| crystal | symmetry | system | functional | remark | result |
|---|---|---|---|---|---|
| orthorhombic ordered GeS0.6Se0.4 | Immm, No. 71 | - | MACE-MPA-0 (machine-learned potential) | - | volume 21 Å³/atom |
| rhombohedral Mg2AlIn3O8 | R-3m, No. 166 | at the lattice parameters of Mg2AlGa3O8 | HISS | - | calculated band gap 5.9 eV |
| In2CS | I-42d | - | r2SCAN | doubtful | static dielectric constant 14 |
| La3In2Ga | P-3m1 | -1.5% uniaxial strain along [11-20] | PBEsol | - | lowest optical phonon at the zone centre (negative if imaginary) 58.56 cm⁻¹ |
| BaMoSbO6 | P312 | - | r2SCAN | without LO-TO splitting | highest zone-center phonon 695 cm-1 |
| monoclinic InBiS2 | P2/c, No. 13 | - | LDA | - | density of states within about 0.2 eV of the Fermi level 0.135 states/eV per atom |
| rhombohedral ordered Zr0.5Hf0.5C | R3m, No. 160 | - | CHGNet 0.3.0 (machine-learned potential) | - | lowest optical phonon at the zone centre (negative if imaginary) 31.61 cm⁻¹ |
| WC-type zirconium monotelluride | - | - | PBEsol | - | bulk modulus 105 GPa |
| rhombohedral Au2Ag2SnSb | R3m, No. 160 | - | PBEsol | - | bulk modulus 87 GPa |
| monoclinic SnGe2SiO8 | C2/m, No. 12 | - | r2SCAN | - | formation energy -2.1 eV/atom |
| MgZnPb2As4 | I-4 | on the lattice of MgZnSn2As4 | MACE-MPA-0 (machine-learned potential) | without LO-TO splitting | highest zone-center phonon 328 cm-1 |
| monoclinic Cd3Zn2Se4Te | Cm, No. 8 | P = 6 GPa | PET-MAD-S 1.6 (machine-learned potential) | - | volume 25 Å³/atom |